Simulation summary

ZnCd2Te3 in No. 6 by PET-OMAD-S (machine-learned potential) -> modulus of rigidity (Hill average) 16.40 GPa, isotropic Young's modulus in the Voigt–Reuss–Hill (VRH) scheme 43.59 GPa, ω_max(Γ) of the simulation cell 178.6 1/cm, Poisson's ratio (Voigt–Reuss–Hill average) 0.329, longitudinal wave speed cL in a polycrystal 3.326 km/s, vt (polycrystal) 1.680 km/s
AlCu, film, in (110) orientation,, around 10 angstroms thick, outermost aluminum swapped out for tin by GGA-PBE -> DOS near EF (about ±0.2 eV) 0.303 states/eV per atom
ZnMgO2 (11-20) surface in No. 156, 9.8 Å thick film by SCAN (remark: doubtful: it includes the strain energy of another functional's geometry) -> surface energy per unit area 1.38 J/m²
GaSe in P-6m2, sheet, 2 layers by PBEsol+D3(BJ) -> conduction band minimum below the vacuum level 3.82 eV [experiment: GaSe (phase not stated): electron affinity = 3.35 eV]
AlSb (110) surface in No. 216, 4.4 Å thick film by HSE06@PBE -> computed electronic band gap 1.98 eV [experiment: bulk AlSb (zincblende, F-43m): band gap = 1.6 eV (0 K)]
D019 AlMg3 by revPBE+D3(BJ) -> atomic volume 19.4 Å3/atom
Co3RuSi4 in No. 146 by GGA-PBEsol -> cell parameter a 6.319 angstrom, c-axis lattice parameter 7.795 angstrom
CrLaGe3 in No. 194 by GGA-PBEsol -> formation enthalpy -0.51 eV per atom
Ga5AlNP2As3 in No. 8 by r²SCAN -> formation enthalpy -0.44 eV per atom
Bi2SSe2 in No. 166, freestanding sheet, N = 2 layers by HSE -> computed lowest direct bandgap 0.975 eV
BiSc3O6 in No. 146, neutral point defect V(Sc) (site 1 of 3), supercell size: 40 atoms by GGA-PBEsol (remark: doubtful) -> net μ_spin per cell 0.498 μ_B, largest on-site spin moment 0.031 μ_B
TaP in Fm-3m by PET-OMat-S (machine-learned potential) -> atomic volume 16.2 Å3/atom